Calculated properties

## GeSi2 (C2/m), -1.5% biaxial strain in the (001) plane
DFT (PBEsol) results
remark: doubtful: the gap is so narrow that the bands may be inverted
electron effective mass: 0.26 m_e